DFT results

amorphous indium gallium zinc oxide with an atomic ratio of In:Ga:Zn = 2:1:1, O atom (bonded to 3 In and 1 Ga; 2.87 Å from the defect) at an O vacancy (charge +2; the missing O was bonded to 2 In and 1 Ga; nearest metals In at 2.2 Å, Ga at 2.9 Å, Zn at 3.2 Å, In at 3.4 Å and Ga at 3.8 Å)
functional: HSE06 on r2SCAN geometries
remark: such values missed their lab check; a learned potential made the glass
¹⁷O C_Q: -3.64 MHz

amorphous oxide of In and Ga in the atomic ratio 2:1, O atom (bonded to 3 In and 1 Ga at 1.87 to 2.64 Å), defect-free, quenched sample 2
functional: r2SCAN with semicore states
remark: such values missed their lab check; a learned potential made the glass
¹⁷O C_Q: 3.26 MHz

amorphous Ga₂O₃, O atom (bonded to 3 Ga; 2.87 Å from the defect) at an O vacancy (charge 0; the missing O was bonded to 3 Ga; nearest metals Ga at 1.5 Å, Ga at 1.7 Å, Ga at 2.2 Å, Ga at 3.3 Å and Ga at 3.5 Å)
functional: r2SCAN
remark: such values missed their lab check; a learned potential made the glass
¹⁷O C_Q: 5.03 MHz
η_Q: 0.47

amorphous indium gallium zinc oxide with an atomic ratio of In:Ga:Zn = 10:1:1, O atom (of a hydroxyl; neighbours In at 2.19 Å (which has 6 O), In at 2.19 Å (7 O), In at 2.40 Å (6 O); H at 0.971 Å; 0.97 Å from the defect) at interstitial H (charge -1; as a hydroxyl; nearest metals Ga at 2.4 Å, In at 2.4 Å, Zn at 2.6 Å, In at 2.8 Å and In at 3.1 Å)
functional: HSE06 on r2SCAN geometries
remark: such values missed their lab check; a learned potential made the glass; metals trap two of the electrons, and in HSE06 such forms are almost never as stable as charge +1; includes a lasting rearrangement of the glass
¹⁷O C_Q: -6.29 MHz
η_Q: 0.20

amorphous InGaZnO₄, O atom (neighbours Ga at 1.87 Å (which has 4 O), Ga at 1.93 Å (5 O), In at 2.09 Å (5 O); 2.91 Å from the defect) at an O vacancy holding one H (charge +1; as H on metal; the missing O was bonded to 2 In and 1 Ga; nearest metals Ga at 1.8 Å, In at 2.2 Å, In at 3.0 Å, Ga at 3.7 Å and Ga at 3.7 Å)
functional: HSE06 on r2SCAN geometries
remark: such values missed their lab check; a learned potential made the glass
¹⁷O C_Q: 4.59 MHz
η_Q: 0.21

amorphous indium gallium zinc oxide with an atomic ratio of In:Ga:Zn = 3:1:1, O atom (bonded to 2 In and 1 Ga; 3.68 Å from the defect) at interstitial H (charge +1; as a hydroxyl; nearest metals In at 2.5 Å, Ga at 2.6 Å, In at 2.7 Å, In at 2.7 Å and In at 2.8 Å)
functional: HSE06 on r2SCAN geometries
remark: such values missed their lab check; a learned potential made the glass
¹⁷O C_Q: 4.46 MHz

amorphous indium gallium zinc oxide with an atomic ratio of In:Ga:Zn = 1:3:2, O atom (of a hydroxyl; neighbours Ga at 1.87 Å (which has 5 O); H at 0.969 Å; 0.97 Å from the defect) at interstitial H (charge -1; as a hydroxyl; nearest metals Ga at 2.4 Å, Zn at 2.6 Å, In at 3.0 Å, Ga at 3.1 Å and Zn at 3.3 Å)
functional: LAK on r2SCAN geometries
remark: such values missed their lab check; a learned potential made the glass; metals trap two of the electrons, and in HSE06 such forms are almost never as stable as charge +1; includes a lasting rearrangement of the glass; the sign means little, as η is near 1
¹⁷O C_Q: 6.88 MHz
η_Q: 0.98

amorphous In-Ga-Zn oxide (In:Ga:Zn = 1:1:2), O atom (bonded to 2 In and 2 Zn; 3.20 Å from the defect) at an O vacancy holding two H (charge +2; as one H on metal and a hydroxyl; the missing O was bonded to 2 In and 2 Zn; nearest metals In at 2.0 Å, Zn at 2.5 Å, In at 2.8 Å, Zn at 3.1 Å and Zn at 3.5 Å)
functional: r2SCAN
remark: such values missed their lab check; a learned potential made the glass; the sign means little, as η is near 1
¹⁷O C_Q: -0.97 MHz
η_Q: 0.94